First-principles data

Formula	System	Method	Remark	Result
gaseous CoCp(chd)	name: (1,3-cyclohexadiene)(cyclopentadienyl)cobalt	B2GP-PLYP-D3(BJ)//ωB97X-D3(BJ)	not checked against measurements; the double hybrid and the other functionals disagree; spin-contaminated	vertical ionization energy 8.03 eV; adiabatic ionization energy (AIE) 7.30 eV; VDE of the anion 1.12 eV
gaseous PdCp(OH)	name: (cyclopentadienyl)(hydroxo)palladium	CCSD(T)//ωB97X-D3(BJ)	not checked against measurements; a ground state's spin is unsure; spin-contaminated	vertical ionization energy 7.63 eV
gaseous YCl3(NCMe)	name: (acetonitrile)trichloroyttrium	CCSD(T)//ωB97X-D3(BJ)	not checked against measurements	vertical ionization energy 10.75 eV; adiabatic ionization energy (AIE) 9.76 eV; vertical electron affinity (VEA) 0.35 eV; adiabatic electron affinity including structural rearrangement of the anion 1.43 eV; vertical photodetachment energy of the anion in its rearranged form 3.32 eV
gaseous Ga(OH)(Me-amd)2	name: bis(N,N'-dimethylacetamidinato)(hydroxo)gallium	r²SCAN-D4//ωB97X-D3(BJ)	not checked against measurements	vertical ionization energy 6.88 eV; adiabatic ionization energy (AIE) 6.80 eV